Crystal	Case	Functional	Remark	Minimum segregation energy over all sites, relative to a substitutional site in bulk W (negative if bound) [eV]
bcc W symmetric tilt Σ9 (114)/[11̄0] GB with P solute	one impurity atom per 0.85 nm²	r²SCAN	this method missed its lab check	-3.01